First-principles data

formula, space group, case, functional, result, experiment
Mg3OsH6, Cmc2_1, -, r²SCAN, total magnetic moment per atom 0.00 μB/atom, -
Na2S, P63/mmc, -, r²SCAN, crystal density 2.15 g/cm^3; E_compound − E_competing phases 97 meV per atom; cohesive energy 2.88 eV/atom, "Na2S (Fm-3m): density = 1.856 g/cm³ (293 K), cohesive energy = 208 kcal/mol (298 K)"
cubic KCdF3, Pm-3m, -, PBE0, total magnetic moment per atom 0.00 μB/atom, -
half-Heusler ZrPdSn, -, -, GGA-PBEsol, crystal density 8.37 g/cm^3, "density = 8.32 g/cm³ (AgAsMg type, powder, X-ray density)"
KAg2NbS4, Ama2, -, HSEsol, V/N 27.5 Å³ per atom, -
KAl2F7, P4/mmm, -, r²SCAN, V/N 12.9 Å³ per atom, -
KPt2ScS6, P-31m, -, r²SCAN+rVV10, crystal density 4.55 g/cm^3; E_compound − E_competing phases 65 meV per atom; cohesive energy 4.61 eV/atom, -
Na2InBi, Fm-3m, -, r²SCAN, shear modulus μ 19.7 GPa; modulus of elasticity 47 GPa, -
Cs2WO4, Pnma, -, HSE, "computed smallest direct band-gap energy E_g,dir 6.18 eV; computed band gap in the presence of spin-orbit coupling 6.18 eV; crystal density 4.97 g/cm^3; E_compound − E_competing phases -166 meV per atom", -
GaI2Br, P21/c, -, r²SCAN+D4, ΔH_f -0.67 eV/atom, -
Ba2HfGeO6, Fm-3m, -, r²SCAN, ΔH_f -3.03 eV/atom, -
AmRu2P2, I4/mmm, -, r²SCAN, crystal density 9.93 g/cm^3; E_compound − E_competing phases -118 meV per atom; cohesive energy 5.35 eV/atom; DOS at the Fermi level 0.46 per eV per atom, -
PdI3Cl, Cc, -, HSE, "computed smallest direct band-gap energy E_g,dir 0.65 eV", -
HfO2, R-3, -, r²SCAN, crystal density 5.66 g/cm^3; E_compound − E_competing phases 266 meV per atom; cohesive energy 7.55 eV/atom, "HfO2 (phase not stated): density = 10.2 g/cm³, cohesive energy = 7.815 eV per atom (heats of formation)"
V5IrBeSi, Pmm2, no spin, r²SCAN, ΔH_f -0.48 eV/atom, -
Ra2LaReO6, Fm-3m, -, HSE, ΔH_f -2.57 eV/atom, -